Simulation summary

[PET-OMat-S (machine-learned potential)] MoVS3Se [Pm], sheet, 1 layer (remark: doubtful: it includes the strain energy of another functional's geometry): formation energy from the elements = -0.84 eV atom⁻¹